First-principles data

When BaIrSi [P213] is calculated with DFT (r2SCAN), the calculated band gap is 0.00 eV.
When InGa3O6 [Cm, No. 8] is calculated with hybrid DFT (HSE06), the calculated band gap is 3.35 eV. As measured, (In0.25Ga0.75)2O3 (alloy) has a band gap of 4.55 eV (film).
We ran hybrid DFT (HSE06) on BaSrCaSeO6 [F-43m, No. 216] and found that its calculated band gap is 4.48 eV.
When MgCo7Si16 [Fm-3m] is calculated with DFT (r2SCAN), the calculated band gap is 0.00 eV.